DFT results

[HSE06 on r²SCAN+rVV10 geometries] As-doped 2H-MoS2 (P63/mmc) with 1.56% of S sites substituted (5.8×10²⁰ cm⁻³), layered crystal in bulk form, neutral dopant superlattice, r2SCAN+rVV10 cell parameters of the undoped host, SOC excluded (remark: this method missed its lab check): computed band gap change of the undoped host at the same hole concentration in a jellium background = -0.048 eV, conductivity effective mass of the undoped host with an equal hole concentration in jellium = 0.764 mₑ, ħω_p (unscreened, undoped host with jellium background, equal hole density) = 1.02 eV
[r2SCAN] MgZnO2 (Pmc21) with H on 1.56% of the O sites (6.6×10²⁰ cm⁻³), ordered alloy, periodic array of neutral dopants, site beside 2 Mg and 2 Zn, at the undoped r2SCAN lattice, site symmetry m, no spin-orbit coupling (remark: the same calculation in HSE06 missed its lab check; another form is close in energy, and other methods may prefer it): computed change in E_g on adding as many electrons to the undoped host in jellium = -0.014 eV, absorption-edge blueshift for the pristine host with as many added electrons and a uniform compensating background = 0.747 eV, electron optical mass in the jellium-doped pure host at equal carrier density = 0.438 mₑ, intraband plasma frequency of the pure host at equal electron doping with a homogeneous neutralizing background = 1.44 eV
[HSE06 on r²SCAN geometries] In-site-doped In2O3 (Ia-3) with [Re]/([Re] + [In]) = 3.12% (9.5×10²⁰ cm⁻³), neutral dopant in a periodic supercell, site coordinated by 6 O, undoped r2SCAN lattice parameters, site symmetry -3, without SOC (remark: this method missed its lab check): computed change in E_g on adding as many electrons to the undoped host in jellium = -0.108 eV, absorption-edge blueshift for the pristine host with as many added electrons and a uniform compensating background = 1.134 eV, electron optical mass in the jellium-doped pure host at equal carrier density = 0.368 mₑ, intraband plasma frequency of the pure host at equal electron doping with a homogeneous neutralizing background = 1.89 eV
[HSE06 on r²SCAN geometries] Be-doped AlAs (F-43m, 6.8×10²⁰ cm⁻³, 3.12% of Al sites substituted), periodic dopants in the neutral charge state, lattice vectors of the r2SCAN-relaxed undoped host, spin-orbit effects omitted (remark: this method missed its lab check): computed band gap change of the undoped host at the same hole concentration in a jellium background = 0.004 eV, conductivity effective mass of the undoped host with an equal hole concentration in jellium = 0.529 mₑ, ħω_p (unscreened, undoped host with jellium background, equal hole density) = 1.33 eV
[LAK on r²SCAN geometries] rutile GeO2 (P42/mnm) doped with F on 2.08% of the O sites (1.5×10²¹ cm⁻³), periodic dopants in the neutral charge state, lattice vectors of the r2SCAN-relaxed undoped host, spin-orbit effects omitted (remark: the same calculation in HSE06 missed its lab check): computed change in E_g on adding as many electrons to the undoped host in jellium = 0.005 eV, absorption-edge blueshift for the pristine host with as many added electrons and a uniform compensating background = 1.509 eV, electron optical mass in the jellium-doped pure host at equal carrier density = 0.489 mₑ, intraband plasma frequency of the pure host at equal electron doping with a homogeneous neutralizing background = 2.05 eV
[LAK on r²SCAN geometries] α-Ga2O3 (R-3c) with Hf on 1.56% of the Ga sites (6.5×10²⁰ cm⁻³), periodic array of neutral dopants, at the undoped r2SCAN lattice, no spin-orbit coupling (remark: the same calculation in HSE06 missed its lab check): computed change in E_g on adding as many electrons to the undoped host in jellium = -0.006 eV, electron optical mass in the jellium-doped pure host at equal carrier density = 0.376 mₑ, intraband plasma frequency of the pure host at equal electron doping with a homogeneous neutralizing background = 1.54 eV
[r2SCAN] CdTe (F-43m) with Sb on 6.25% of the Te sites (9.0×10²⁰ cm⁻³), periodic array of neutral dopants, at the undoped r2SCAN+rVV10 lattice, no spin-orbit coupling (remark: the same calculation in HSE06 missed its lab check): computed band gap change of the undoped host at the same hole concentration in a jellium background = 0.028 eV, increase in the optical gap ΔE_g,opt (undoped host, equal hole density in jellium) = 0.413 eV, conductivity effective mass of the undoped host with an equal hole concentration in jellium = 0.644 mₑ, ħω_p (unscreened, undoped host with jellium background, equal hole density) = 1.39 eV
[LAK on r²SCAN geometries] Zn2SnO4 (P4122) with Ta on 12.5% of the Sn sites (1.5×10²¹ cm⁻³), periodic array of neutral dopants, at the undoped r2SCAN lattice, no spin-orbit coupling (remark: the same calculation in HSE06 missed its lab check): computed change in E_g on adding as many electrons to the undoped host in jellium = -0.008 eV, absorption-edge blueshift for the pristine host with as many added electrons and a uniform compensating background = 1.353 eV, electron optical mass in the jellium-doped pure host at equal carrier density = 0.465 mₑ, intraband plasma frequency of the pure host at equal electron doping with a homogeneous neutralizing background = 2.14 eV
[r2SCAN] InSb (F-43m) with Sn on 1.56% of the In sites (2.3×10²⁰ cm⁻³), periodic array of neutral dopants, at the undoped r2SCAN+rVV10 lattice, no spin-orbit coupling (remark: the same calculation in HSE06 missed its lab check): computed change in E_g on adding as many electrons to the undoped host in jellium = -0.001 eV